Calculated properties

Crystal  Space group  Case  Theory  Remark  Isotropic ¹²¹Sb hyperfine coupling a [MHz]  Axial ¹²¹Sb hyperfine coupling b (A∥ = a + 2b) [MHz]
diamond cubic elemental silicon  Fd-3m  Au-Sb pair (Au_Si–Sb_Si), charge 0, spin 1, about C3v symmetry, nucleus: Sb with 3 Si at 2.52 to 2.53 Å and 1 Au at 2.62 Å, part of the defect, 2.62 Å from the atom with the most spin  HSE  the ground state is unsure; rough, as it's sensitive to the k-mesh; the isotropic part lacks core polarization  -90.0  -2.40
tetragonal rutile tin(IV) oxide  -  N-Sb pair (N_O–Sb_Sn), charge +1, spin 1/2, about Cs symmetry, nucleus: Sb with 5 O at 1.98 to 2.01 Å and 1 N at 2.07 Å, part of the defect, 2.07 Å from the atom with the most spin  HSE  the isotropic part lacks core polarization  -246  -9.45